Simulation summary

At the r²SCAN level, a Zn atom (bonded to 4 O; 2.56 Å from the defect) at interstitial H (charge +1; as a hydroxyl; nearest metals Zn at 2.5 Å, Zn at 2.5 Å, Zn at 2.6 Å, Zn at 2.6 Å and Zn at 2.6 Å) in amorphous In-Zn oxide (In:Zn = 1:3) (remark: not checked against measurements; a learned potential made the glass; includes a lasting rearrangement of the glass; without the cell's charged background, about 0.2 eV higher per unit of positive charge; with the core hole its sign may differ) shows an initial-state Zn 1s binding-energy shift (relative to its element's mean in the defect-free film) of -0.11 eV and an initial-state Zn 1s binding-energy shift (relative to the same atom without the defect) of 0.01 eV.
According to r²SCAN, a Zn atom (bonded to 4 O; 3.34 Å from the defect) at an O vacancy holding one H (charge -1; as H on metal; the missing O was bonded to 1 In, 2 Ga and 1 Zn; nearest metals Ga at 2.0 Å, Zn at 2.0 Å, Ga at 2.2 Å, In at 2.4 Å and Zn at 3.3 Å) in InGaZnO₄ in the amorphous phase (remark: not checked against measurements; a learned potential made the glass; it may ionize in a larger cell; metals trap two of the electrons, and in HSE06 such forms are almost never as stable as charge +1; without the cell's charged background, about 0.2 eV higher per unit of positive charge; with the core hole its sign may differ) has an initial-state Zn 1s binding-energy shift (relative to its element's mean in the defect-free film) of 0.37 eV and an initial-state Zn 1s binding-energy shift (relative to the same atom without the defect) of 0.26 eV.
At the r²SCAN level, a Zn atom (neighbours O at 1.92, 1.93, 2.01 and 2.02 Å; nearest metal Zn at 2.83 Å; 2.23 Å from the defect) at interstitial H (charge +1; as a hydroxyl; nearest metals Zn at 2.2 Å, Ga at 2.4 Å, Zn at 2.4 Å, In at 2.6 Å and In at 2.8 Å) in amorphous InGaZnO_x (In/Ga/Zn molar ratio 2/1/1) (remark: not checked against measurements; a learned potential made the glass; without the cell's charged background, about 0.2 eV higher per unit of positive charge; with the core hole its sign may differ) shows an initial-state Zn 1s binding-energy shift (relative to its element's mean in the defect-free film) of 0.15 eV and an initial-state Zn 1s binding-energy shift (relative to the same atom without the defect) of 0.51 eV.
According to r²SCAN, a Zn atom (with a share of the trapped electrons; neighbours O at 1.93, 2.13 and 2.35 Å; nearest metal In at 2.79 Å; 1.62 Å from the defect) at an O vacancy (charge 0; the missing O was bonded to 3 In and 1 Zn; nearest metals Zn at 1.6 Å, In at 2.0 Å, In at 2.2 Å, In at 2.4 Å and In at 3.6 Å) in amorphous InGaZnO_x (In/Ga/Zn molar ratio 5/1/3) (remark: not checked against measurements; a learned potential made the glass; it may ionize in a larger cell; with the core hole its sign may differ) has an initial-state Zn 1s binding-energy shift (relative to its element's mean in the defect-free film) of 1.02 eV and an initial-state Zn 1s binding-energy shift (relative to the same atom without the defect) of 0.43 eV.
At the r²SCAN level, a Zn atom (bonded to 4 O; to 5 O without the defect; 3.95 Å from the defect) at an O vacancy holding two H (charge 0; as two H on metals; the missing O was bonded to 2 Ga and 1 Zn; nearest metals Zn at 1.9 Å, Ga at 1.9 Å, Ga at 2.1 Å, Ga at 3.0 Å and Ga at 3.1 Å) in amorphous InGaZnO_x (In/Ga/Zn molar ratio 1/1/4) (remark: not checked against measurements; a learned potential made the glass; includes a lasting rearrangement of the glass; with the core hole its sign may differ) shows an initial-state Zn 1s binding-energy shift (relative to its element's mean in the defect-free film) of 0.11 eV and an initial-state Zn 1s binding-energy shift (relative to the same atom without the defect) of 0.69 eV.
At the r²SCAN level, a Zn atom (bonded to 4 O; 3.86 Å from the defect) at interstitial H (charge -1; as H on metal; nearest metals In at 1.8 Å, Zn at 2.3 Å, Zn at 2.6 Å, Zn at 2.7 Å and In at 3.2 Å) in amorphous ternary oxide containing indium and zinc in a mole ratio of 1 to 1 (remark: not checked against measurements; a learned potential made the glass; usually not the lowest form at this charge; without the cell's charged background, about 0.2 eV higher per unit of positive charge; with the core hole its sign may differ) shows an initial-state Zn 1s binding-energy shift (relative to its element's mean in the defect-free film) of -0.06 eV and an initial-state Zn 1s binding-energy shift (relative to the same atom without the defect) of 0.12 eV.
At the r²SCAN level, a Zn atom (bonded to 4 O; 2.73 Å from the defect) at interstitial H (charge +1; as a hydroxyl; nearest metals Ga at 2.4 Å, In at 2.6 Å, In at 2.6 Å, Zn at 2.7 Å and In at 2.8 Å) in amorphous InGaZnO_x (In/Ga/Zn molar ratio 3/1/2) (remark: not checked against measurements; a learned potential made the glass; without the cell's charged background, about 0.2 eV higher per unit of positive charge; with the core hole its sign may differ) shows an initial-state Zn 1s binding-energy shift (relative to its element's mean in the defect-free film) of 0.03 eV and an initial-state Zn 1s binding-energy shift (relative to the same atom without the defect) of 0.22 eV.
According to r²SCAN, a Zn atom (neighbours O at 2.01, 2.04, 2.10, 2.10 and 2.19 Å; nearest metal Zn at 3.01 Å) in amorphous InGaZnO_x (In/Ga/Zn molar ratio 1/3/2) (melt-quench model no. 5, without defects) (remark: not checked against measurements; a learned potential made the glass) has an initial-state Zn 1s binding-energy shift (relative to its element's mean in the defect-free film) of -0.09 eV.
At the r²SCAN level, a Zn atom (bonded to 4 O; 3.57 Å from the defect) at interstitial H (charge -1; as H on metal; nearest metals In at 1.7 Å, In at 2.4 Å, In at 3.1 Å, Zn at 3.3 Å and Zn at 3.6 Å) in amorphous InGaZnO_x (In/Ga/Zn molar ratio 4/2/3) (remark: not checked against measurements; a learned potential made the glass; usually not the lowest form at this charge; without the cell's charged background, about 0.2 eV higher per unit of positive charge; with the core hole its sign may differ) shows an initial-state Zn 1s binding-energy shift (relative to its element's mean in the defect-free film) of -0.35 eV and an initial-state Zn 1s binding-energy shift (relative to the same atom without the defect) of -0.22 eV.
At the r²SCAN level, a Zn atom (bonded to 3 O; 3.78 Å from the defect) at interstitial H (charge +1; as a hydroxyl; nearest metals Zn at 2.4 Å, Zn at 2.6 Å, Zn at 2.6 Å, Zn at 3.0 Å and Ga at 3.0 Å) in amorphous Ga-Zn oxide (Ga:Zn = 1:5) (remark: not checked against measurements; a learned potential made the glass; without the cell's charged background, about 0.2 eV higher per unit of positive charge; with the core hole its sign may differ) shows an initial-state Zn 1s binding-energy shift (relative to its element's mean in the defect-free film) of 1.27 eV and an initial-state Zn 1s binding-energy shift (relative to the same atom without the defect) of 0.02 eV.
According to r²SCAN, a Zn atom (neighbours O at 1.97, 1.97 and 1.99 Å; H at 1.65 Å; nearest metal Zn at 2.78 Å; 1.65 Å from the defect) at an O vacancy holding one H (charge -1; as H on metal; the missing O was bonded to 1 In, 1 Ga and 2 Zn; nearest metals Zn at 1.9 Å, Zn at 1.9 Å, In at 2.5 Å, Ga at 2.9 Å and In at 3.4 Å) in amorphous In-Ga-Zn oxide (In:Ga:Zn = 1:1:2) (remark: not checked against measurements; a learned potential made the glass; it may ionize in a larger cell; metals trap two of the electrons, and in HSE06 such forms are almost never as stable as charge +1; includes a lasting rearrangement of the glass; without the cell's charged background, about 0.2 eV higher per unit of positive charge; with the core hole its sign may differ) has an initial-state Zn 1s binding-energy shift (relative to its element's mean in the defect-free film) of 0.81 eV and an initial-state Zn 1s binding-energy shift (relative to the same atom without the defect) of 0.73 eV.